Relaxed structures from a DFT study of N on Si's site at the Si core of the Frank partial of vacancy type in SiC (P63mc)

They can include metastable forms and reference structures, such as a clean host or a free molecule. Learned potentials proposed many of the starting structures, and made any amorphous part.

The defect in the dipole's cell (C360NSi359, charge -1), relaxed in r2SCAN:
720
Lattice="15.9459 -19.0004 0.0069 16.0182 19.0004 0.1043 0 0 12.3107" pbc="T T T"
C 14.197 -6.487 0.044
Si 24.798 -8.035 0.066
C 19.482 -6.541 0.061
Si 15.983 -5.926 0.058
Si 21.237 -5.857 0.065
C 16.03 -4.056 0.085
C 21.253 -3.993 0.08
C 10.708 -3.71 0.059
Si 17.794 -3.431 0.085
Si 12.548 -3.336 0.088
Si 22.988 -3.301 0.071
C 17.867 -1.56 0.105
Si 16.128 -0.931 0.124
Si 21.364 -0.86 0.146
C 16.107 0.933 0.138
C 8.986 2.865 0.113
C 14.285 3.411 0.139
C 19.46 3.43 0.113
Si 10.731 3.747 0.141
Si 21.231 3.94 0.106
Si 16.024 4.058 0.12
C 10.687 5.606 0.107
Si 7.117 5.748 0.063
C 21.273 5.813 0.104
C 16.006 5.932 0.103
Si 12.456 6.376 0.106
Si 17.768 6.57 0.093
C 7.127 7.656 0.062
C 12.467 8.255 0.09
Si 10.659 8.685 0.083
Si 15.991 9.078 0.083
C 10.662 10.566 0.068
C 12.689 -1.51 0.162
Si 10.979 -0.871 0.219
Si 14.378 1.551 0.172
Si 19.493 1.567 0.156
C 11.04 0.918 0.275
C 21.245 1.014 0.337
Si 9.221 1.024 0.387
Si 6.353 0.228 1.223
C 7.998 -3.323 1.406
Si 4.456 -2.309 1.425
C 4.492 -0.359 1.353
Si 0.785 0.323 1.449
C 16.782 -16.754 1.486
C 18.618 -14.199 1.525
C 13.229 -14.042 1.518
Si 15.027 -13.49 1.523
Si 20.406 -13.516 1.548
C 15.041 -11.569 1.546
C 9.712 -11.131 1.526
Si 13.283 -10.825 1.541
C 7.942 -8.401 1.506
Si 11.513 -8.153 1.541
C 6.165 -5.682 1.48
Si 7.97 -5.231 1.464
C 2.629 -2.905 1.457
C 6.348 2.285 1.479
Si 2.662 2.877 1.478
C 20.402 -11.586 1.573
Si 18.608 -10.993 1.561
C 18.599 -9.092 1.577
C 13.266 -8.931 1.555
C 23.924 -8.745 1.602
Si 16.831 -8.453 1.573
Si 22.119 -8.299 1.593
C 16.845 -6.564 1.594
C 22.118 -6.432 1.603
C 11.52 -6.269 1.555
Si 18.611 -5.93 1.601
Si 13.339 -5.832 1.584
Si 23.866 -5.7 1.605
C 18.645 -4.058 1.62
C 13.397 -3.982 1.623
C 23.842 -3.881 1.608
Si 15.182 -3.415 1.629
Si 20.396 -3.398 1.619
Si 9.817 -3.014 1.602
Si 25.492 -2.956 1.607
C 29.107 -2.932 1.598
C 20.476 -1.542 1.634
Si 24.201 -1.084 1.608
Si 18.717 -0.93 1.646
C 30.89 -0.307 1.579
C 25.106 0.528 1.587
Si 27.111 0.551 1.594
C 27.351 2.519 1.607
Si 29.177 3.02 1.606
C 22.032 3.126 1.641
Si 8.036 3.308 1.627
Si 23.844 3.677 1.618
C 8.028 5.219 1.614
C 23.891 5.561 1.618
C 13.369 5.842 1.649
C 18.631 5.935 1.636
Si 25.725 5.958 1.622
Si 9.776 6.099 1.639
Si 15.123 6.537 1.641
Si 20.413 6.489 1.629
C 9.797 7.983 1.624
Si 7.982 8.378 1.604
C 15.122 8.423 1.626
C 20.416 8.376 1.618
Si 23.987 8.704 1.618
Si 13.328 8.943 1.626
Si 18.656 9.069 1.619
C 13.318 10.842 1.611
C 18.642 10.97 1.606
Si 11.51 11.303 1.607
Si 22.202 11.404 1.604
Si 16.858 11.63 1.607
C 11.495 13.216 1.6
C 16.842 13.553 1.594
Si 13.215 14.092 1.598
Si 18.639 14.169 1.584
Si 14.968 16.755 1.581
C 15.274 -1.551 1.665
Si 13.547 -0.914 1.699
C 13.561 0.928 1.727
C 18.633 0.93 1.663
Si 16.921 1.565 1.678
N 21.875 1.571 1.655
C 11.674 3.322 1.692
C 16.877 3.443 1.663
Si 13.405 3.991 1.676
Si 18.622 4.064 1.65
C 9.948 -1.181 1.789
Si 11.823 1.507 1.788
C 8.763 -0.07 2.037
C 7.283 -0.564 2.606
Si 7.18 -2.515 2.9
Si 3.564 0.304 2.927
C 14.04 -16.692 3.033
Si 15.87 -16.099 3.031
Si 8.845 -7.86 3.043
C 8.832 -5.957 3.02
Si 5.313 -4.954 3.011
C 5.346 -3.007 2.973
C 1.719 -0.326 2.972
C 21.255 1.013 2.98
C 3.586 2.237 3.007
Si 5.403 2.908 3.028
C 15.914 -14.172 3.057
Si 17.712 -13.555 3.067
Si 12.375 -13.303 3.059
C 17.718 -11.634 3.094
C 12.38 -11.387 3.076
Si 15.942 -10.967 3.089
Si 21.265 -10.881 3.12
Si 10.629 -10.584 3.064
C 15.937 -9.071 3.106
C 21.253 -8.992 3.127
C 10.598 -8.688 3.07
Si 14.179 -8.365 3.099
Si 19.474 -8.428 3.121
Si 24.798 -8.035 3.143
C 14.197 -6.487 3.121
C 19.482 -6.541 3.138
C 24.8 -6.165 3.143
Si 15.983 -5.926 3.135
Si 21.237 -5.856 3.142
Si 10.66 -5.576 3.092
Si 26.52 -5.259 3.145
C 10.708 -3.71 3.137
Si 22.989 -3.301 3.148
C 26.49 -3.334 3.143
Si 28.151 -2.326 3.136
C 23.152 -1.408 3.147
Si 21.368 -0.856 3.121
C 28.038 -0.268 3.123
Si 29.948 0.355 3.117
C 5.383 4.872 3.079
Si 7.117 5.749 3.141
C 7.127 7.656 3.14
C 10.662 10.566 3.146
C 21.304 10.835 3.144
C 15.974 10.981 3.148
Si 14.174 11.554 3.147
Si 19.539 11.579 3.143
C 14.147 13.495 3.137
C 19.529 13.501 3.126
Si 15.928 14.187 3.131
C 15.904 16.116 3.117
Si 17.727 16.749 3.099
C 16.03 -4.056 3.163
C 21.254 -3.993 3.151
Si 17.794 -3.43 3.163
Si 12.549 -3.336 3.167
C 17.867 -1.56 3.186
C 12.69 -1.51 3.243
Si 16.128 -0.931 3.205
C 16.107 0.933 3.228
Si 19.502 1.567 3.166
C 8.986 2.865 3.191
C 24.695 3.079 3.166
Si 26.534 3.312 3.154
C 14.285 3.411 3.22
C 19.463 3.43 3.186
Si 10.731 3.747 3.22
Si 21.236 3.935 3.176
Si 16.024 4.058 3.204
C 26.596 5.237 3.161
C 10.687 5.606 3.185
C 21.275 5.81 3.154
C 16.005 5.932 3.183
Si 23.07 6.294 3.157
Si 12.456 6.377 3.185
Si 17.768 6.57 3.176
C 23.073 8.179 3.155
C 12.467 8.255 3.168
C 17.766 8.462 3.161
Si 10.659 8.685 3.161
Si 21.322 8.94 3.154
Si 15.991 9.078 3.162
Si 10.979 -0.871 3.298
Si 24.449 1.259 3.276
Si 14.378 1.551 3.258
C 11.041 0.918 3.355
Si 9.221 1.024 3.466
Si 6.353 0.228 4.3
C 4.492 -0.359 4.43
Si 7.97 -5.231 4.541
C 7.998 -3.323 4.483
C 2.628 -2.904 4.534
Si 4.456 -2.309 4.502
Si 0.787 0.323 4.523
C 16.784 -16.752 4.562
C 18.619 -14.199 4.602
C 13.237 -14.034 4.594
Si 15.032 -13.486 4.6
Si 20.406 -13.516 4.626
C 15.044 -11.566 4.623
C 9.732 -11.102 4.606
Si 18.608 -10.992 4.639
Si 13.286 -10.822 4.617
C 13.267 -8.929 4.631
C 7.944 -8.397 4.582
Si 11.513 -8.152 4.616
C 11.52 -6.268 4.631
C 6.165 -5.681 4.557
Si 22.236 1.498 4.601
C 6.348 2.285 4.557
Si 2.663 2.878 4.555
C 20.402 -11.585 4.65
C 18.599 -9.092 4.655
C 23.924 -8.743 4.68
Si 16.832 -8.451 4.65
Si 22.118 -8.298 4.671
C 16.847 -6.561 4.671
C 22.117 -6.431 4.681
Si 18.614 -5.925 4.678
Si 13.34 -5.832 4.661
Si 23.866 -5.701 4.681
C 13.398 -3.982 4.701
C 18.653 -4.049 4.696
C 23.842 -3.885 4.683
Si 15.184 -3.415 4.707
Si 20.406 -3.374 4.683
Si 9.817 -3.014 4.679
Si 25.492 -2.963 4.682
C 29.111 -2.932 4.672
C 15.277 -1.552 4.746
C 20.506 -1.499 4.681
Si 24.233 -1.08 4.694
Si 18.739 -0.923 4.716
C 30.896 -0.306 4.651
C 25.324 0.447 4.713
Si 27.204 0.527 4.689
C 18.7 0.936 4.725
C 27.378 2.524 4.685
Si 29.189 3.028 4.684
Si 8.036 3.308 4.705
C 16.888 3.441 4.742
C 22.104 3.352 4.706
Si 23.889 3.795 4.705
Si 18.636 4.054 4.732
C 8.028 5.22 4.692
C 23.937 5.644 4.7
C 13.369 5.842 4.728
C 18.638 5.929 4.714
Si 25.756 5.998 4.704
Si 9.775 6.1 4.717
Si 15.124 6.537 4.721
Si 20.42 6.481 4.703
C 9.796 7.984 4.702
Si 7.981 8.379 4.681
C 15.122 8.423 4.704
C 20.42 8.372 4.693
Si 23.992 8.709 4.694
Si 13.328 8.944 4.704
Si 18.658 9.068 4.696
C 13.318 10.843 4.689
C 18.643 10.97 4.684
Si 11.509 11.305 4.684
Si 22.202 11.406 4.681
Si 16.859 11.63 4.684
C 11.495 13.219 4.677
C 16.842 13.553 4.671
Si 13.216 14.093 4.674
Si 18.639 14.17 4.662
Si 14.971 16.756 4.656
Si 13.55 -0.915 4.779
C 13.563 0.927 4.81
Si 16.961 1.565 4.751
C 11.675 3.322 4.771
Si 13.407 3.991 4.756
C 9.948 -1.181 4.867
Si 11.825 1.507 4.869
C 8.763 -0.071 5.115
C 7.282 -0.565 5.683
Si 7.18 -2.515 5.977
Si 3.564 0.304 6.005
C 14.051 -16.689 6.112
Si 15.876 -16.096 6.11
C 15.917 -14.169 6.135
Si 17.714 -13.553 6.145
Si 12.389 -13.292 6.138
Si 10.639 -10.571 6.145
Si 8.846 -7.857 6.121
C 8.832 -5.955 6.098
Si 5.312 -4.953 6.089
C 5.346 -3.007 6.051
C 1.72 -0.325 6.05
C 3.587 2.238 6.084
Si 5.403 2.908 6.106
C 17.719 -11.633 6.171
C 12.39 -11.377 6.155
Si 15.944 -10.965 6.166
Si 21.264 -10.879 6.198
C 15.937 -9.069 6.183
C 21.252 -8.991 6.205
C 10.601 -8.678 6.151
Si 14.179 -8.363 6.177
Si 19.474 -8.426 6.199
Si 24.798 -8.033 6.221
C 14.198 -6.485 6.198
C 19.482 -6.538 6.215
C 24.8 -6.163 6.22
Si 15.985 -5.924 6.212
Si 21.235 -5.848 6.218
Si 10.661 -5.575 6.17
Si 26.521 -5.254 6.223
C 16.036 -4.054 6.24
C 21.251 -3.98 6.226
C 10.709 -3.71 6.215
Si 17.802 -3.427 6.24
Si 12.549 -3.337 6.245
Si 22.995 -3.305 6.226
C 26.495 -3.327 6.221
Si 28.167 -2.325 6.215
C 23.164 -1.422 6.227
Si 21.371 -0.889 6.235
C 28.106 -0.271 6.208
Si 29.974 0.354 6.201
C 21.294 0.926 6.22
C 24.73 3.107 6.229
Si 26.555 3.328 6.227
C 5.383 4.873 6.157
C 26.615 5.258 6.237
Si 7.116 5.749 6.218
C 21.282 5.831 6.244
Si 23.079 6.32 6.237
C 7.126 7.657 6.218
C 23.077 8.198 6.235
C 12.467 8.255 6.246
C 17.768 8.46 6.238
Si 10.659 8.686 6.239
Si 21.323 8.943 6.231
Si 15.992 9.077 6.24
C 10.662 10.567 6.224
C 21.303 10.838 6.221
C 15.974 10.981 6.226
Si 14.174 11.555 6.225
Si 19.539 11.58 6.22
C 14.148 13.495 6.214
C 19.528 13.503 6.203
Si 15.929 14.188 6.208
C 15.905 16.116 6.195
Si 17.727 16.75 6.177
C 17.884 -1.555 6.261
C 12.69 -1.511 6.32
Si 16.142 -0.932 6.281
C 16.134 0.932 6.301
Si 24.496 1.259 6.25
Si 19.564 1.546 6.261
Si 14.395 1.55 6.333
C 8.986 2.864 6.269
C 14.292 3.41 6.297
C 19.497 3.419 6.262
Si 10.731 3.747 6.298
Si 21.267 3.957 6.254
Si 16.032 4.056 6.281
C 10.686 5.606 6.263
C 16.009 5.93 6.26
Si 12.456 6.377 6.263
Si 17.773 6.567 6.253
Si 10.979 -0.871 6.376
C 11.04 0.917 6.433
Si 9.221 1.023 6.544
Si 6.352 0.228 7.378
C 4.491 -0.359 7.508
C 16.787 -16.751 7.642
C 6.164 -5.681 7.635
Si 7.97 -5.231 7.619
C 7.998 -3.323 7.561
C 2.628 -2.904 7.612
Si 4.456 -2.309 7.58
Si 0.792 0.324 7.605
C 6.347 2.286 7.635
Si 2.664 2.879 7.633
C 18.619 -14.198 7.68
C 13.242 -14.03 7.673
Si 15.036 -13.484 7.679
Si 20.406 -13.515 7.704
C 15.046 -11.564 7.701
C 20.402 -11.584 7.728
C 9.734 -11.096 7.682
Si 18.608 -10.991 7.717
Si 13.289 -10.818 7.697
C 18.599 -9.09 7.732
C 13.268 -8.926 7.711
Si 16.831 -8.451 7.729
C 7.945 -8.391 7.661
Si 22.117 -8.294 7.748
Si 11.514 -8.148 7.696
C 16.847 -6.561 7.749
C 11.521 -6.265 7.71
Si 13.341 -5.831 7.74
C 30.908 -0.305 7.736
C 25.358 0.446 7.728
Si 27.229 0.529 7.743
C 16.842 13.554 7.749
Si 18.638 14.171 7.74
Si 14.975 16.756 7.737
C 23.923 -8.741 7.757
C 22.115 -6.424 7.758
Si 18.613 -5.926 7.756
Si 23.867 -5.701 7.76
C 18.652 -4.053 7.776
C 13.4 -3.982 7.779
C 23.846 -3.885 7.764
Si 15.187 -3.415 7.784
Si 20.405 -3.383 7.774
Si 9.817 -3.015 7.757
Si 25.494 -2.958 7.762
C 29.115 -2.934 7.753
C 15.282 -1.551 7.82
C 20.508 -1.524 7.79
Si 24.238 -1.069 7.758
Si 18.75 -0.925 7.801
C 18.722 0.937 7.819
Si 22.274 1.478 7.817
Si 16.979 1.564 7.833
C 27.387 2.53 7.762
Si 29.196 3.031 7.761
Si 8.035 3.309 7.782
C 11.677 3.321 7.847
C 22.116 3.341 7.793
C 16.899 3.44 7.817
Si 23.898 3.796 7.767
Si 13.408 3.99 7.832
Si 18.651 4.047 7.803
C 8.027 5.22 7.769
C 23.941 5.648 7.772
C 13.37 5.842 7.804
C 18.643 5.926 7.79
Si 25.762 6.004 7.776
Si 9.775 6.1 7.794
Si 15.125 6.537 7.796
Si 20.422 6.492 7.782
C 9.795 7.985 7.779
Si 7.98 8.38 7.759
C 15.122 8.423 7.781
C 20.419 8.38 7.772
Si 23.995 8.717 7.773
Si 13.328 8.944 7.781
Si 18.658 9.071 7.774
C 13.318 10.844 7.766
C 18.642 10.971 7.762
Si 11.509 11.305 7.762
Si 22.202 11.406 7.759
Si 16.859 11.631 7.762
C 11.496 13.22 7.755
Si 13.218 14.092 7.753
C 9.947 -1.182 7.944
Si 13.553 -0.915 7.854
C 13.57 0.926 7.882
Si 11.829 1.506 7.944
C 8.761 -0.071 8.192
C 7.282 -0.565 8.761
C 5.345 -3.007 9.129
Si 7.18 -2.515 9.055
C 1.72 -0.325 9.132
Si 3.564 0.304 9.084
C 14.05 -16.69 9.192
Si 15.875 -16.097 9.188
C 15.917 -14.169 9.214
Si 17.714 -13.553 9.223
Si 12.386 -13.294 9.215
C 17.719 -11.633 9.25
C 12.388 -11.379 9.232
Si 15.944 -10.965 9.246
Si 10.638 -10.571 9.224
C 10.601 -8.679 9.23
Si 8.846 -7.857 9.201
C 8.832 -5.955 9.177
Si 10.661 -5.575 9.249
Si 5.312 -4.953 9.167
Si 24.509 1.258 9.183
C 3.587 2.237 9.163
Si 5.403 2.908 9.184
C 5.383 4.873 9.235
Si 21.264 -10.879 9.275
C 15.937 -9.069 9.262
C 21.252 -8.991 9.281
Si 14.179 -8.363 9.256
Si 19.474 -8.426 9.277
Si 24.798 -8.033 9.299
C 14.198 -6.485 9.277
C 19.482 -6.538 9.294
C 24.8 -6.164 9.3
Si 15.985 -5.924 9.291
Si 21.235 -5.849 9.3
Si 26.521 -5.256 9.301
C 16.035 -4.054 9.318
C 21.252 -3.981 9.316
C 10.709 -3.71 9.292
Si 17.801 -3.427 9.318
Si 12.549 -3.337 9.321
Si 22.996 -3.306 9.303
C 26.494 -3.328 9.301
Si 28.165 -2.326 9.293
C 17.883 -1.555 9.341
C 23.165 -1.422 9.304
Si 21.373 -0.891 9.344
C 28.097 -0.27 9.284
Si 29.971 0.354 9.281
C 8.986 2.865 9.346
C 24.719 3.1 9.304
Si 26.552 3.325 9.304
C 19.497 3.42 9.346
Si 21.265 3.961 9.33
C 26.611 5.254 9.313
C 10.686 5.606 9.34
Si 7.116 5.749 9.296
C 21.282 5.833 9.322
C 16.009 5.93 9.336
Si 23.079 6.32 9.31
Si 12.456 6.377 9.339
Si 17.772 6.567 9.326
C 7.126 7.657 9.295
C 23.077 8.197 9.311
C 12.467 8.255 9.323
C 17.768 8.46 9.314
Si 10.659 8.686 9.316
Si 21.323 8.943 9.311
Si 15.992 9.077 9.317
C 10.662 10.567 9.301
C 21.303 10.837 9.301
C 15.974 10.981 9.304
Si 14.174 11.555 9.303
Si 19.539 11.58 9.298
C 14.148 13.495 9.294
C 19.528 13.502 9.281
Si 15.929 14.188 9.288
C 15.905 16.116 9.276
Si 17.727 16.749 9.257
C 12.69 -1.511 9.395
Si 16.141 -0.932 9.358
C 16.132 0.932 9.375
C 21.304 0.929 9.414
Si 19.566 1.549 9.372
Si 14.394 1.55 9.407
C 14.291 3.41 9.372
Si 10.731 3.747 9.374
Si 16.031 4.056 9.353
Si 10.979 -0.871 9.452
C 11.04 0.917 9.507
Si 9.221 1.023 9.619
Si 6.353 0.228 10.456
C 7.998 -3.323 10.639
C 4.492 -0.359 10.587
C 16.784 -16.753 10.721
C 7.943 -8.397 10.741
C 6.165 -5.681 10.713
Si 7.97 -5.231 10.698
C 2.628 -2.904 10.691
Si 4.456 -2.309 10.658
Si 0.786 0.323 10.686
C 6.348 2.285 10.712
Si 2.663 2.878 10.712
C 18.618 -14.199 10.758
C 13.235 -14.036 10.752
Si 15.031 -13.487 10.757
Si 20.406 -13.516 10.782
C 15.043 -11.567 10.78
C 20.402 -11.585 10.806
C 9.731 -11.103 10.758
Si 18.608 -10.992 10.795
Si 13.285 -10.823 10.776
C 18.599 -9.092 10.81
C 13.266 -8.93 10.79
C 23.924 -8.743 10.835
Si 16.832 -8.451 10.807
Si 22.118 -8.298 10.825
Si 11.513 -8.152 10.777
C 16.847 -6.561 10.827
C 22.117 -6.431 10.835
C 11.519 -6.269 10.789
Si 18.614 -5.925 10.835
Si 13.34 -5.832 10.818
Si 23.865 -5.702 10.839
C 23.842 -3.886 10.845
Si 9.817 -3.014 10.834
Si 25.494 -2.968 10.843
C 29.11 -2.932 10.834
Si 24.23 -1.09 10.829
C 30.894 -0.306 10.819
C 25.292 0.452 10.763
Si 27.191 0.527 10.805
C 27.372 2.521 10.838
Si 29.187 3.026 10.837
Si 23.884 3.793 10.84
C 8.028 5.22 10.847
C 23.935 5.641 10.845
Si 7.981 8.379 10.837
C 13.318 10.843 10.844
C 18.643 10.97 10.839
Si 11.509 11.304 10.839
Si 22.202 11.405 10.838
Si 16.859 11.63 10.84
C 11.495 13.218 10.834
C 16.842 13.553 10.827
Si 13.216 14.092 10.832
Si 18.639 14.17 10.818
Si 14.97 16.756 10.816
C 13.398 -3.982 10.856
C 18.652 -4.05 10.855
Si 15.184 -3.415 10.861
Si 20.405 -3.376 10.864
C 15.276 -1.551 10.895
C 20.504 -1.501 10.896
Si 13.549 -0.915 10.93
Si 18.737 -0.924 10.885
C 18.699 0.935 10.908
Si 16.959 1.565 10.912
Si 8.036 3.308 10.86
C 11.675 3.322 10.923
C 16.888 3.44 10.893
C 22.096 3.358 10.883
Si 13.406 3.991 10.907
Si 18.635 4.055 10.877
C 13.369 5.842 10.88
C 18.637 5.929 10.867
Si 25.754 5.996 10.851
Si 9.775 6.1 10.871
Si 15.124 6.537 10.872
Si 20.419 6.482 10.862
C 9.796 7.983 10.857
C 15.122 8.423 10.858
C 20.42 8.373 10.853
Si 23.992 8.708 10.853
Si 13.328 8.944 10.858
Si 18.658 9.068 10.851
C 9.948 -1.181 11.021
C 13.562 0.927 10.955
Si 11.825 1.507 11.019
Si 22.195 1.514 11.05
C 8.762 -0.071 11.269
C 7.283 -0.565 11.838
Si 7.18 -2.515 12.133
Si 5.313 -4.954 12.245
C 5.346 -3.008 12.206
C 1.719 -0.326 12.209
Si 3.564 0.304 12.161
Si 24.439 1.265 12.217
C 3.586 2.237 12.24
C 14.038 -16.692 12.27
Si 15.87 -16.099 12.266
C 15.913 -14.172 12.292
Si 17.712 -13.555 12.301
Si 12.375 -13.304 12.294
C 17.718 -11.634 12.327
C 12.38 -11.388 12.311
Si 15.942 -10.967 12.323
Si 10.628 -10.585 12.304
C 15.937 -9.071 12.339
C 10.598 -8.688 12.31
Si 14.179 -8.365 12.334
Si 8.845 -7.86 12.279
C 8.832 -5.957 12.255
Si 10.66 -5.576 12.327
Si 5.403 2.908 12.261
C 5.383 4.872 12.313
Si 17.727 16.749 12.334
Si 21.265 -10.881 12.353
C 21.253 -8.992 12.359
Si 19.474 -8.428 12.354
C 24.799 -6.166 12.378
Si 26.52 -5.26 12.38
C 26.49 -3.336 12.38
Si 28.15 -2.327 12.372
C 23.149 -1.406 12.385
C 28.03 -0.268 12.368
Si 29.945 0.355 12.362
C 24.692 3.079 12.369
Si 26.533 3.312 12.379
C 26.595 5.236 12.39
Si 23.069 6.293 12.392
C 23.073 8.178 12.391
C 17.766 8.462 12.392
Si 21.322 8.939 12.389
C 21.304 10.835 12.378
C 15.974 10.981 12.381
Si 14.174 11.554 12.381
Si 19.539 11.579 12.376
C 14.147 13.495 12.371
C 19.529 13.501 12.359
Si 15.928 14.187 12.365
C 15.904 16.116 12.353
